Calculated properties

## unsupported (111) nanosheet comprising 3 cationic layers of orthorhombic Pca21-Hf0.5Zr0.5O2, polar axis along c, alternating Hf and Zr planes, clean surfaces
PBEsol on r2SCAN+rVV10 geometries results
remark: not checked against measurements; includes the effect of the field from its faces' net charge
surface excess energy per unit area relative to the parent crystal, averaged over both sides: 1.284 J m⁻²
relative energy ΔE referenced to monoclinic P21/c bulk: 661.3 meV per cation